Calculated properties

crystal; symmetry; case; functional; result
In3GaSe3S; -; sheet, +1.5% biaxial strain in its plane; MS2; ionization potential (IP) 6.08 eV
Co7Si4; P-6m2; spin polarisation off; DFT-PBE; "a-axis lattice constant 3.831 Å; c 9.777 Å; ρ 7.012 g cm⁻³; mean NN distance 2.290 Å"